mBEEF run on BiBa4Te2I [I4/mmm, No. 139] finished: calculated E_gap = 1.06 eV
MS-PBEl run on Ag4Au3Mg2 [C2/m, No. 12], under 10 GPa finished: calculated E_gap = 0.00 eV
r2SCAN meta-GGA run on NbInO4 [Cc, No. 9] finished: calculated E_gap = 3.20 eV
r2SCAN+D3(BJ) run on YbOCl [R-3m, No. 166], [11-20] axis strained uniaxially by -1% (remark: 4f levels left out) finished: calculated E_gap = 5.06 eV
r2SCAN0 run on SeO2 [P2_12_12_1, No. 19], under 1 GPa finished: calculated E_gap = 5.82 eV
HSE06 hybrid DFT run on Pd5VTe [P4/mmm, No. 123], [001] axis strained uniaxially by +0.75% finished: calculated E_gap = 0.00 eV
WC run on NdIr2Cd [Pmma], on the lattice of NdCo2Cd finished: calculated E_gap = 0.00 eV
LAK run on NbZr2HfO8 [I4/mmm, No. 139] (remark: doubtful: a missing or small moment may come from starting with too little spin, or none) finished: calculated E_gap = 0.00 eV
N12 run on Sc4SSe5 [C2/m, No. 12], [100] axis strained uniaxially by +1.6% finished: calculated E_gap = 0.00 eV
mBEEF run on SiSb [R3m] finished: calculated E_gap = 0.51 eV
r2SCAN+SOC run on GaRu3Ge2 [P6/mmm, No. 191], P6/mmm configuration, 60% heteroatomic pairs finished: calculated E_gap = 0.00 eV
vdW-DF2 run on ScO2 [I4_1/amd, No. 141] finished: calculated E_gap = 0.00 eV